MgTiCoPt (space group F-43m) by r2SCAN meta-GGA => bare Drude plasma energy 3.50 eV, ħω of the lowest plasmon 14.19 eV, percentage of solar radiation absorbed by an opaque slab 46 %, fraction of daylight transmitted by a 10-nm-thick film 16 %, average interband dielectric loss factor ε″ over the 800–2500 nm band 22
SrGa2 (space group P6/mmm) by r2SCAN meta-GGA => bare Drude plasma energy 3.90 eV, minimum unscreened plasma energy over polarizations 2.72 eV, ħω of the lowest plasmon 11.76 eV, localised surface plasmon Q factor (−ε_1/ε_2) for 633 nm light 0.17, percentage of solar radiation absorbed by an opaque slab 53 %, fraction of daylight transmitted by a 10-nm-thick film 44 %
NdOs4Sb12 (space group Im-3) by r2SCAN meta-GGA => bare Drude plasma energy 1.89 eV, ħω of the lowest plasmon 16.65 eV, percentage of solar radiation absorbed by an opaque slab 53 %, fraction of daylight transmitted by a 10-nm-thick film 22 %, average interband dielectric loss factor ε″ over the 800–2500 nm band 9.6
Mg15In4Sn (space group P4/mmm) by r2SCAN meta-GGA => bare Drude plasma energy 6.90 eV, minimum unscreened plasma energy over polarizations 6.44 eV, ħω of the lowest plasmon 11.59 eV, localised surface plasmon Q factor (−ε_1/ε_2) for 633 nm light 1.3, percentage of solar radiation absorbed by an opaque slab 19 %, fraction of daylight transmitted by a 10-nm-thick film 17 %
ThCr2Si2-type CeIr2Si2 by r2SCAN meta-GGA => bare Drude plasma energy 1.82 eV, ħω of the lowest plasmon 16.96 eV, percentage of solar radiation absorbed by an opaque slab 48 %, fraction of daylight transmitted by a 10-nm-thick film 24 %, average interband dielectric loss factor ε″ over the 800–2500 nm band 33
CrMn2ZnN (space group P4/mmm) by r2SCAN meta-GGA => bare Drude plasma energy 1.99 eV, minimum unscreened plasma energy over polarizations 1.78 eV, ħω of the lowest plasmon 14.43 eV, percentage of solar radiation absorbed by an opaque slab 48 %, fraction of daylight transmitted by a 10-nm-thick film 27 %, hyperbolic bandwidth 0.00 eV
MgIn2Ga4 (space group Cmmm) by r2SCAN meta-GGA => bare Drude plasma energy 8.42 eV, minimum unscreened plasma energy over polarizations 7.10 eV, ħω of the lowest plasmon 12.54 eV, localised surface plasmon Q factor (−ε_1/ε_2) for 633 nm light 1.7, percentage of solar radiation absorbed by an opaque slab 13 %, fraction of daylight transmitted by a 10-nm-thick film 11 %
TiZn3 (space group P63/mmc) by r2SCAN meta-GGA => bare Drude plasma energy 3.69 eV, ħω of the lowest plasmon 14.67 eV, percentage of solar radiation absorbed by an opaque slab 46 %, fraction of daylight transmitted by a 10-nm-thick film 29 %, hyperbolic bandwidth 0.00 eV, average interband dielectric loss factor ε″ over the 800–2500 nm band 33